Formula, Space group, Case, Method, Remark, Result, expt.
FeCo2AlC, "P4/mmm, tetragonal", (100)-plane biaxial strain: -1%, MACE-MPA-0 (machine-learned potential), -, lowest optical phonon frequency at Γ (imaginary shown as negative) 129.9 cm⁻¹, -
Ag4IrCu, "I422, tetragonal", using the Mg4IrCu cell parameters, PET-OMat-S (machine-learned potential), -, lowest optical phonon frequency at Γ (imaginary shown as negative) 39.68 cm⁻¹, -
Al6N3PAs2, "P31m, trigonal", -, PBEsol, -, lowest optical phonon frequency at Γ (imaginary shown as negative) 120.5 cm⁻¹, -
TaRu3Si2, "P4/mmm, tetragonal", -, PBEsol, -, lowest optical phonon frequency at Γ (imaginary shown as negative) 42.29 cm⁻¹, -
Ti2W2C3, "Imm2, orthorhombic", -, PBEsol, -, lowest optical phonon frequency at Γ (imaginary shown as negative) 108.7 cm⁻¹; electron-phonon coupling parameter 0.474; electronic mean free path ℓ at 300 K 4.338 nm, -
Hf2SnSb3, "P-4m2, tetragonal", (100)-plane biaxial strain: +1.5%, PET-OMAD-S (machine-learned potential), -, lowest optical phonon frequency at Γ (imaginary shown as negative) 63.40 cm⁻¹, -
SrGaAlS4, "P4/nbm, tetragonal", -, r2SCAN, -, lowest optical phonon frequency at Γ (imaginary shown as negative) 58.72 cm⁻¹, -
ScAgCd2, "Fm-3m, cubic", "+1.6% (111) biaxial strain, out-of-plane dimension fixed", HSEsol, -, lowest optical phonon frequency at Γ (imaginary shown as negative) 97.06 cm⁻¹, -
Sc4SnO8, "C2/m, monoclinic", using the Sc4GeO8 cell parameters, r2SCAN, -, "lowest optical phonon frequency at Γ (imaginary shown as negative) 106.8 cm⁻¹; orientationally averaged electronic relative permittivity ε_r,∞ 4.047; isotropically averaged refractive index n(λ → ∞) 2.012", -
Au5Al3, "Cmmm, orthorhombic", -, PBEsol, -, lowest optical phonon frequency at Γ (imaginary shown as negative) -38.94 cm⁻¹, -
IrPdGe4, "P4/mmm, tetragonal", using the IrNiGe4 cell parameters, r2SCAN, -, lowest optical phonon frequency at Γ (imaginary shown as negative) 90.94 cm⁻¹, -
RbNaMg2P2, "P4mm, tetragonal", -, BEEF-vdW, -, lowest optical phonon frequency at Γ (imaginary shown as negative) 46.28 cm⁻¹, -
Bi3S3O2, "I4/mmm, tetragonal", (001)-plane biaxial strain: +2.4%, HSE06+D3(BJ), -, lowest optical phonon frequency at Γ (imaginary shown as negative) -47.74 cm⁻¹, -
K2TiTaO6, Fm-3m, -, HSE06, -, lowest optical phonon frequency at Γ (imaginary shown as negative) -46.96 cm⁻¹, -
RbBeCl3, "Cmc21, orthorhombic", -, r2SCAN, -, "lowest optical phonon frequency at Γ (imaginary shown as negative) 41.78 cm⁻¹; orientationally averaged electronic relative permittivity ε_r,∞ 2.437; isotropically averaged refractive index n(λ → ∞) 1.561", -
zinc-blende indium antimonide, -, +2% uniaxial strain parallel to [110], PBEsol, -, "lowest optical phonon frequency at Γ (imaginary shown as negative) 170.0 cm⁻¹; orientation-averaged phonon thermal conductivity at 300 K 13.37 W/m-K; κ_l,avg (300 K, no isotope scattering) 13.45 W/m-K", "InSb (F-43m): thermal conductivity 18 W/(m K) (1e+17 carriers per cm³, 273 K, n-type)"
SnMoS3Te, P3m1, at 4 GPa, rVV10, -, lowest optical phonon frequency at Γ (imaginary shown as negative) 20.98 cm⁻¹, -
Li4NI, "P4/nmm, tetragonal", -, r2SCAN+D3(BJ), -, lowest optical phonon frequency at Γ (imaginary shown as negative) -224.9 cm⁻¹, -
rock-salt indium monotelluride, -, (111)-plane biaxial strain: +2.4%, HSE06, "doubtful: the k-mesh, or the interpolation on it, may be too coarse", lowest optical phonon frequency at Γ (imaginary shown as negative) 71.09 cm⁻¹, -
ScSnTe, P4/nmm, -, r2SCAN, -, lowest optical phonon frequency at Γ (imaginary shown as negative) 38.07 cm⁻¹, -
Hg2Zn2Se3Te, "R3m, rhombohedral", -, PET-OMAD-S (machine-learned potential), -, lowest optical phonon frequency at Γ (imaginary shown as negative) 18.96 cm⁻¹, -
Fr6Se2IBr, "P-6m2, hexagonal", (0001)-plane biaxial strain: -2%, PBEsol, -, "lowest optical phonon frequency at Γ (imaginary shown as negative) -27.88 cm⁻¹; orientationally averaged electronic relative permittivity ε_r,∞ 3.618; isotropically averaged refractive index n(λ → ∞) 1.902", -
MgAl2Se4, "I-42m, tetragonal", -, PET-OMat-S (machine-learned potential), -, "lowest optical phonon frequency at Γ (imaginary shown as negative) 88.81 cm⁻¹; orientation-averaged phonon thermal conductivity at 300 K 10.04 W/m-K; lattice thermal conductivity κ_⊥ (normal to c) at 300 K 11.95 W/m-K; c-axis κ_lat at 300 K 6.212 W/m-K; κ_l,avg (300 K, no isotope scattering) 10.52 W/m-K", -
LiCuInAlTe4, "I-4, tetragonal", "+3% [110] uniaxial strain, lateral dimensions fixed", r2SCAN, -, "lowest optical phonon frequency at Γ (imaginary shown as negative) 52.51 cm⁻¹; orientationally averaged electronic relative permittivity ε_r,∞ 7.763; isotropically averaged refractive index n(λ → ∞) 2.786", -